Ra3PI2 in C2/m by r²SCAN+rVV10 → average volume of radium atoms by Bader partitioning 35.8 Å3, average volume of phosphorus atoms by Bader partitioning 46.1 Å3, average volume of iodine atoms by Bader partitioning 54.3 Å3
La₃RhIn₂Al₃ in P6̄2m, No. 189 by r2SCAN → average volume of lanthanum atoms by Bader partitioning 24.0 Å3, average volume of rhodium atoms by Bader partitioning 28.4 Å3, average volume of indium atoms by Bader partitioning 32.2 Å3, average volume of aluminum atoms by Bader partitioning 19.5 Å3
Co4As3P in Pm by r2SCAN → average volume of cobalt atoms by Bader partitioning 10.2 Å3, average volume of arsenic atoms by Bader partitioning 15.5 Å3, average volume of phosphorus atoms by Bader partitioning 14.3 Å3
La₅Mg₃ in Cmmm, No. 65 by r2SCAN → average volume of lanthanum atoms by Bader partitioning 34.8 Å3, average volume of magnesium atoms by Bader partitioning 30.6 Å3
La₅CoPb₃ in P6₃/mcm, No. 193 by r2SCAN → average volume of lanthanum atoms by Bader partitioning 26.4 Å3, average volume of cobalt atoms by Bader partitioning 24.9 Å3, average volume of lead atoms by Bader partitioning 44.3 Å3
Pd₁₂AgSn₃ in P4/mmm, No. 123 by r2SCAN → average volume of palladium atoms by Bader partitioning 16.1 Å3, average volume of silver atoms by Bader partitioning 15.3 Å3, average volume of tin atoms by Bader partitioning 15.4 Å3
La5Sc3 in Cmmm by r2SCAN → average volume of lanthanum atoms by Bader partitioning 34.8 Å3, average volume of scandium atoms by Bader partitioning 27.7 Å3
GdFe2Ge2 in I4/mmm by r2SCAN → average volume of gadolinium atoms by Bader partitioning 17.2 Å3, average volume of iron atoms by Bader partitioning 13.7 Å3, average volume of germanium atoms by Bader partitioning 19.9 Å3
V₃RuRh₄ in Amm2, No. 38 by r2SCAN → average volume of vanadium atoms by Bader partitioning 9.6 Å3, average volume of ruthenium atoms by Bader partitioning 14.6 Å3, average volume of rhodium atoms by Bader partitioning 16.1 Å3
YSc2 in Cmcm by r2SCAN → average volume of yttrium atoms by Bader partitioning 27.6 Å3, average volume of scandium atoms by Bader partitioning 26.7 Å3
ZnMnAsO₆ in P3̄1c, No. 163 by r²SCAN+U → average volume of zinc atoms by Bader partitioning 8.8 Å3, average volume of manganese atoms by Bader partitioning 6.5 Å3, average volume of arsenic atoms by Bader partitioning 5.7 Å3, average volume of oxygen atoms by Bader partitioning 11.3 Å3
K₃RuO₄F in I4/mcm, No. 140 by r2SCAN → average volume of potassium atoms by Bader partitioning 19.1 Å3, average volume of ruthenium atoms by Bader partitioning 12.5 Å3, average volume of oxygen atoms by Bader partitioning 17.2 Å3, average volume of fluorine atoms by Bader partitioning 18.0 Å3